First-principles data

HSE06 run on baddeleyite-type hafnium dioxide, arsenic at the oxygen position, O site with Hf coordination number 3 and average bond distance 2.08 Å, supercell moment 1 μB for charge 0, 0 μB for charge -1 (remark: one charge is never the lowest (negative U)) finished: transition level above valence band (0/-1) = 3.47 eV, transition level below conduction band (0/-1) = 2.25 eV
HSEsol run on periclase (magnesium monoxide), magnesium-site vacancy next to fluorine at the oxygen position, lowest formation energy configuration for each q (remark: not checked against measurements) finished: relaxation volume (charge -1, Fermi level at the valence band top) = 2.4 Å³, relaxation volume (charge -1, Fermi level at the conduction band bottom) = -7.8 Å³, slope of the formation energy with tensile biaxial strain in the (001) plane (charge -1, Fermi level at the valence band top, minimum over orientations) = -59 meV/%, slope of the formation energy with tensile biaxial strain in the (001) plane (charge -1, Fermi level at the valence band top, maximum over orientations) = -24 meV/%, slope of the formation energy with tensile strain under uniaxial stress along [110] (charge -1, Fermi level at the valence band top, minimum over orientations) = -28 meV/%, slope of the formation energy with tensile strain under uniaxial stress along [110] (charge -1, Fermi level at the valence band top, maximum over orientations) = -11 meV/%
PBEsol + non-self-consistent spin-orbit coupling on rescaled r2SCAN geometries run on Os (osmium) (P63/mmc), free-standing (10-10) nanofilm (thickness 3.09 nm), 26-atomic-layer slab, Os termination on both sides, each cut 0.79 Å above the adjacent layer, 300 K, current ∥ [0001] (remark: not checked against measurements; functionals differ widely on its moments) finished: ballistic conductance per width = 36.2 G₀/nm, ballistic conductance per cross-sectional area = 0.912 ×10¹⁵ S/m², ratio to the bulk's ballistic conductance per area = 0.654, ratio to the bulk's conductivity (at the same constant relaxation time) = 0.488
detailed balance with unit sticking on RPBE//rev-vdW-DF2 run on AlBr* on Mo(321) (remark: the same calculation in rev-vdW-DF2 missed its lab check on binding energies; some starts fell apart, so it may be short-lived) finished: log10 of the desorption rate constant in s⁻¹ (200 °C) = -16.7, log10 of the desorption rate constant in s⁻¹ (300 °C) = -11.0, log10 of the desorption rate constant in s⁻¹ (400 °C) = -7.0
RPBE + defect scattering theory run on ScSi (Cmcm), off-center Cl on Si's site (remark: not checked against measurements) finished: residual resistivity in the dilute limit (averaged over directions) = 34.1 μΩ cm per at.%
RPBE run on L11 CuPt (R-3m) (remark: not checked against measurements) finished: ballistic conductance per area (across the (0001) plane) = 0.495 ×10¹⁵ S/m², ballistic conductance per area (across the (10-10) plane) = 0.971 ×10¹⁵ S/m², ballistic conductance per area (across the (11-20) plane) = 1.00 ×10¹⁵ S/m², ballistic conductance per area (across the (10-11) plane) = 0.976 ×10¹⁵ S/m², ballistic conductance per area (mean over all planes) = 0.881 ×10¹⁵ S/m²
PBEsol run on antipolar Pbca-ZrO2 with 12.5% of the host cations replaced by antimony and 3.12% of the oxygen sites left vacant to compensate, relaxed lattice parameters and positions (zero stress), one Zr28Sb4O62 SQS, no configurational averaging (remark: not checked against measurements) finished: shortest edge of the pseudocubic cell = 5.077 Å, middle edge of the pseudocubic cell = 5.124 Å, longest edge of the pseudocubic cell = 5.260 Å
ωB97M-V//ωB97X-D3(BJ) run on gas-phase dissociation InMe(acac)⁺ → InMe⁺ + acac, acac: acetylacetonato (remark: not checked against measurements) finished: dissociation energy at 0 K = 4.03 eV
r2SCAN+rVV10//rev-vdW-DF2 run on SiO* on Rh(111) (remark: the same calculation in rev-vdW-DF2 missed its lab check on binding energies; the slab's lower magnetic state isn't used) finished: harmonic free energy of adsorption at 10 Pa (200 °C) = -2.22 eV, harmonic free energy of adsorption at 10 Pa (300 °C) = -1.98 eV, harmonic free energy of adsorption at 10 Pa (400 °C) = -1.75 eV
HSE06 run on intralayer interstitial H in free-standing monolayer MoTe2 (2H phase) (remark: not checked against measurements) finished: formation energy when neutral (from H2 gas) = 0.65 eV
HSE06 on r2SCAN geometries run on InGaZnO4 (amorphous, low density, 5.53 g/cm³), Ga atom (bonded to 4 O; 3.93 Å from the defect) at an O vacancy (charge +2; the missing O was bonded to 2 In, 1 Ga and 1 Zn; nearest metals Ga at 2.2 Å, In at 2.3 Å, In at 2.6 Å, Zn at 3.7 Å and Zn at 3.7 Å) (remark: such values missed their lab check; a learned potential made the glass; includes a lasting rearrangement of the glass) finished: quadrupole coupling C_Q of ⁷¹Ga = 23.7 MHz
transition-state theory on HSE06-D3(BJ)//r2SCAN+rVV10 run on Si(100)-(2×1), with one H on each dimer atom, reaction Si-H* + SiH2I2 → Si-I* + SiH3I, 1.18 nm² cell, gas at 10 Pa (remark: r2SCAN+rVV10 missed its lab check on sticking probabilities) finished: log10 of the net rate per site in s⁻¹, ignoring competing reactions (150 °C) = -9.5, log10 of the net rate per site in s⁻¹, ignoring competing reactions (250 °C) = -7.7, log10 of the net rate per site in s⁻¹, ignoring competing reactions (350 °C) = -6.4, log10 of the net rate per site in s⁻¹, ignoring competing reactions (450 °C) = -5.5
r2SCAN+rVV10//rev-vdW-DF2 run on Pt(acac)2 on Pt(111), acac: acetylacetonate (remark: the same calculation in rev-vdW-DF2 missed its lab check on binding energies) finished: harmonic free energy of adsorption at 10 Pa (200 °C) = -1.58 eV, harmonic free energy of adsorption at 10 Pa (300 °C) = -1.25 eV, harmonic free energy of adsorption at 10 Pa (400 °C) = -0.91 eV
rev-vdW-DF2 run on OCHNCHC(O)O* on Cu(111) finished: shortest bond from adsorbate O to surface Cu = 1.97 Å, shortest bond from adsorbate N to surface Cu = 2.05 Å, shortest bond from adsorbate C to surface Cu = 2.09 Å, longest O-C bond length within the adsorbate = 1.29 Å, longest C-H bond length within the adsorbate = 1.11 Å, longest C-N bond length within the adsorbate = 1.44 Å
HSE06-D3(BJ)//r2SCAN+rVV10 run on otherwise hydrogen-covered silicon (001)-(2×1) surface with SB steps in the nonrebonded configuration, reaction Br* + H* → HBr(g) (recombinative desorption) at two neighbouring atoms of a step's edge (Ge-Br and Ge-H), cell cross-section 4.73 nm² parallel to the surface (remark: r2SCAN+rVV10 missed its lab check on barriers; a spin crossing wasn't calculated; a state with two lone dangling bonds may have a lower, spin-polarized form; the saddle may be that of another motion) finished: activation barrier = 2.44 eV, reverse barrier (from the adsorbed products) = 0.03 eV
HSE06 on r2SCAN geometries run on indium zinc oxide (amorphous, 5 In per 1 Zn), O atom (neighbours In at 2.03 Å (which has 5 O), In at 2.03 Å (3 O), In at 2.12 Å (5 O); 2.92 Å from the defect) at an O vacancy holding one H (charge +1; as H on metal; the missing O was bonded to 1 In and 2 Zn; nearest metals In at 1.8 Å, Zn at 2.1 Å, Zn at 2.7 Å, In at 3.6 Å and In at 3.6 Å) (remark: such values missed their lab check; a learned potential made the glass) finished: quadrupole coupling C_Q of ¹⁷O = 6.07 MHz, field-gradient asymmetry η = 0.31
rev-vdW-DF2//r2SCAN+rVV10 run on unmodified α-Al2O3(0001) surface, reaction Al* + Hdmae(g) → Al(dmae)* + H* (on O) (dmae = 2-dimethylaminoethoxide) at a top Al atom (originally bonded to 3 O), simulation cell with a 1.37 nm² cross-section parallel to the surface (remark: not checked against measurements) finished: reaction energy of the ligand's uptake = -3.24 eV
LDA run on wurtzite GaN with La on 16.7% of the cation sites, (0001) film at 0% biaxial strain, one quasi-random Ga40La8N48 cell, uniform polarization reversal through the layered hexagonal structure (remark: the same calculation in r2SCAN+rVV10 missed its lab check; real films switch at far lower fields) finished: intrinsic coercive field from the path's steepest slope (forward) = 39.7 MV/cm, intrinsic coercive field from the path's steepest slope (backward) = 39.6 MV/cm
RPBE//rev-vdW-DF2 run on CH2NH2(ads) → CH2(ads) + NH2(ads) on mixed-terminated (Al/Co) CoAl(110) finished: activation barrier from the adsorbed reactant = 0.71 eV
ωB97M-V//r2SCAN+rVV10 with a CCSD(T) cluster correction run on silanol-terminated SiO2(101) in the α-cristobalite structure, α_OH = 4.9 OH/nm² (single silanols only), reaction O-H* + InMe3 → O-InMe2* + CH4 (first ligand exchange), cell cross-section 1.63 nm² parallel to the surface (remark: r2SCAN+rVV10 missed its lab check on barriers) finished: activation barrier (from the adsorbed state) = 0.75 eV, transition-state energy (relative to the separated reactants) = -0.10 eV, reverse barrier (from the adsorbed products) = 1.95 eV, overall barrier (largest rise from any state to a later one, desorption included) = 0.75 eV
r2SCAN+rVV10 run on layered hexagonal (held flat) Al0.75Sc0.25N with Zn on 8.33% of the cation sites and Si on 8.33% of the cation sites, stress-free, one quasi-random Al28Sc12Si4Zn4N48 cell finished: effective coordination number of Al = 4.5, mean bond length of Al = 1.959 Å, effective coordination number of Si = 4.2, mean bond length of Si = 1.830 Å, effective coordination number of Sc = 4.8, mean bond length of Sc = 2.107 Å
harmonic transition-state theory on optB88-vdW//rev-vdW-DF2 run on the reaction CH3CHCH* → CH3CHC* + H* on Al-terminated Al3Ti(110) (remark: the same calculation in rev-vdW-DF2 missed its lab check on barriers) finished: log10 of the forward rate constant in s⁻¹ (200 °C) = 10.1, log10 of the forward rate constant in s⁻¹ (300 °C) = 10.6, log10 of the forward rate constant in s⁻¹ (400 °C) = 11.0, log10 of the backward rate constant in s⁻¹ (300 °C, per site at unit coverages) = 10.3
LAK run on N_O in orthorhombic Hf0.5Zr0.5O2 between TiN(111) electrodes with 5.6 extra O per nm², site bound to 2 Hf and 1 Zr in the o-Hf0.5Zr0.5O2 layer, 6.3 Å away from the electrode's terminating plane at interface 1, defect density 6.3 × 10¹³ cm⁻² (remark: one site in one model; the defect moves or rebonds away from this site; not checked against measurements) finished: formation energy at the electrode's Fermi level (against N2 molecules and O2 molecules) = 2.35 eV
harmonic transition-state theory on optB88-vdW//rev-vdW-DF2 run on CHOH(a) → COH(a) + H(a) on the Si-terminated (111) face of TiSi2, Strukturbericht C54 (remark: the same calculation in rev-vdW-DF2 missed its lab check on barriers) finished: log10 of the forward rate constant in s⁻¹ (200 °C) = 6.6, log10 of the forward rate constant in s⁻¹ (300 °C) = 7.7, log10 of the forward rate constant in s⁻¹ (400 °C) = 8.6, log10 of the backward rate constant in s⁻¹ (300 °C, per site at unit coverages) = 7.9
r2SCAN-D4//ωB97X-D3(BJ) run on the gas-phase dissociation YHEt2 → YEt2 + H (remark: not checked against measurements) finished: bond dissociation energy at 0 K = 3.03 eV
r2SCAN+rVV10//rev-vdW-DF2 run on atomic W adsorbed on W(110) (remark: the same calculation in rev-vdW-DF2 missed its lab check) finished: formation energy (against W(s)) = 1.36 eV
RPBE ΔSCF on r2SCAN+rVV10 geometries run on bare Co(0001), O atom (bonded to H and C, and to Co of the surface) of intact adsorbed MeOH, coverage 1.19 per nm² finished: core-level O 1s binding energy (from the Fermi level, calibrated to one measured line) = 533.12 eV
transition-state theory on r2SCAN+rVV10 run on bare (100) face of TiN, reaction pyrrole → C4H4N* + H* (by C-H scission, on the surface's metal atoms), lateral cell area 1.16 nm², under 10 Pa of gas (remark: this method missed its lab check on sticking probabilities; with estimated vibrations) finished: Arrhenius activation energy of the reaction from the adsorbed state (250 °C) = 1.47 eV, log10 of the prefactor of the reaction from the adsorbed state in s⁻¹ (250 °C) = 12.7, log10 of the rate constant of the reaction from the adsorbed state in s⁻¹ (250 °C) = -1.4, log10 of the reverse rate constant in s⁻¹ (250 °C) = 4.8, log10 of the reaction probability per collision (250 °C) = -10.9
r2SCAN+rVV10 run on wurtzite-structure AlN with 8.33% of its cation sites occupied by In, (0001) film, 0% biaxial strain, one Al44In4N48 SQS finished: density = 3.735 g/cm³, effective polar phonon frequency (perpendicular to c) = 655 cm-1, effective polar phonon frequency (along c) = 602 cm-1
transition-state theory on HSE06-D3(BJ)//r2SCAN+rVV10 run on β-phase Si3N4 (0001) surface functionalized with NH2 at 6.0 groups/nm² and NH at 6.0 groups/nm², etch step (*N)2(*NH)ZrF + H2O(g) → (*N)2ZrF(OH)···*NH2 (H2O adding across the Zr-N back bond (to *NH); Zr in place of the reacting Si atom; the site also has a dative bond to *NH), computational cell spanning 1.50 nm² in the surface plane (remark: r2SCAN+rVV10 missed its lab check on barriers) finished: log10 of the rate of crossing the barrier in s⁻¹ (from the gas at 1 Torr, per free site, 25 °C) = 4.8, log10 of the rate of crossing the barrier in s⁻¹ (from the gas at 1 Torr, per free site, 250 °C) = 3.3, log10 of the rate of crossing the barrier in s⁻¹ (from the gas at 1 Torr, per free site, 600 °C) = 2.6, log10 of the rate constant of crossing the barrier in s⁻¹ (from the adsorbed state, 25 °C) = 6.4, log10 of the rate constant of crossing the barrier in s⁻¹ (from the adsorbed state, 250 °C) = 9.3, log10 of the rate constant of crossing the barrier in s⁻¹ (from the adsorbed state, 600 °C) = 10.8
LAK on r2SCAN geometries run on non-crystalline Ga2O3, Ga atom (with a share of the trapped electrons; neighbours O at 1.95, 1.95, 2.04 and 2.05 Å; nearest metal Ga at 2.42 Å; 2.61 Å from the defect) at interstitial H (charge -1; as a hydroxyl; nearest metals Ga at 2.6 Å, Ga at 2.6 Å, Ga at 2.8 Å, Ga at 2.9 Å and Ga at 3.1 Å) (remark: such values missed their lab check; a learned potential made the glass; metals trap two of the electrons, and in HSE06 such forms are almost never as stable as charge +1; includes a lasting rearrangement of the glass; the sign means little, as η is near 1) finished: quadrupole coupling C_Q of ⁷¹Ga = -22.4 MHz, field-gradient asymmetry η = 0.95
r2SCAN run on SiC (carborundum) (P63mc), P dopant on the Si sublattice at the C core of the 30° Shockley partial on the basal plane, 4H polytype, Burgers vector 1/3⟨1-100⟩, line along ⟨11-20⟩, glide plane (0001), core structure: glide set, with its core atoms paired along the line, one defect per 12.3 Å of line (remark: this method missed its lab check in Si) finished: binding energy to the dislocation (positive if they attract, charge +1) = 0.31 eV